Crystal  Symmetry  Method  Remark  Heat of formation [eV atom⁻¹]
copper titanium fluoride (CuTiF$_6$)  #225  MS1  -  -2.71
cesium sodium sulfide (CsNaS)  #166  HSE06  -  -1.04
chromium aluminum gallium carbide (Cr$_6$AlGa$_2$C$_3$)  #12  PBEsol  -  -0.16
intermetallic CaZn$_2$Al$_2$  #139  r2SCAN+rVV10  -  -0.33
Sn$_3$Pb$_2$SeTe$_4$  #12  r2SCAN+rVV10  doubtful: it includes the strain energy of another functional's geometry  -0.40
SrLaAg2Bi2  P-3m1  r2SCAN+SOC  -  -0.67
intermetallic Mg$_2$ScCu  #99  HSE06  doubtful: it includes the strain energy of another functional's geometry  -0.12
Ca2AgCuS4  C2/m  PBEsol  -  -1.08